{"compound": "KEuCr2O8", "space_group": "C2/m", "method": "r2SCAN", "heat of formation [eV/atom]": -2.2}
{"compound": "Mn2Rh", "space_group": "Pnma", "method": "r2SCAN", "electronic DOS at the Fermi energy [per eV per atom]": 0.39}